DFT results

r2SCAN gives Ga3Ho in No. 194 a (ρλ)_max (worst transport axis) of 19.5 ×10⁻¹⁶ Ω m².
r²SCAN+rVV10 gives InLiKCl5 in No. 15 an average volume of potassium atoms by Bader partitioning of 21.9 Å^3, an average volume of lithium atoms by Bader partitioning of 3.7 Å^3, an average volume of indium atoms by Bader partitioning of 13.6 Å^3 and an average volume of chlorine atoms by Bader partitioning of 33.8 Å^3.
r²SCAN+rVV10 gives C28H12F4I2N2 in No. 2 a N-site Vzz of -8.85 ×10²¹ V/m², a (Vxx − Vyy)/Vzz at the N site of 0.28, a magnitude of CQ(N) of 4.37 MHz, a highest N NQR frequency of 3.58 MHz, an I-site Vzz of 132 ×10²¹ V/m² and a (Vxx − Vyy)/Vzz at the I site of 0.05.
r²SCAN shifted to the HSE06 gap gives RhCdAgF6 in No. 102 a static index of refraction (electronic only) of 1.74, a clamped-ion dielectric permittivity ε(∞) of 3.01, a refractive index at 589 nm of 1.79, a Δn (long-wavelength limit) of 0.020, a birefringence at a wavelength of 589 nm of 0.017 and a reciprocal dispersive power of 15.